First-principles data

Task: estimate the r²SCAN result for SmPtSb (F-43m).
Answer: K0 104 GPa

Task: estimate the r²SCAN result for Ni3In2Si3O12 (Pnma).
Answer: K0 127 GPa

Task: estimate the r²SCAN result for TlGa3(BO3)4 (R-3).
Answer: K0 193 GPa

Task: estimate the r²SCAN result for LiTaB3 (R-3m).
Answer: K0 89 GPa